1. ZrScRh10 (C2/m), -0.75% uniaxial strain along [100]: PET-OMAD-S (machine-learned potential) minimum optical phonon frequency ω_min at the Γ point (imaginary modes negative) 93.50 cm⁻¹